Simulation summary

Na2Hg3O4 in C2/m
functional: hybrid DFT (HSE06)
calculated least direct gap: 3.14 eV

Ge1 Mn2 S4 in Pnma
functional: a study of an altermagnet's splitting in HSE06 (with r²SCAN+rVV10's k-mesh correction)
remark: from a coarse k-mesh
mean altermagnetic splitting in HSE06: 0.023 eV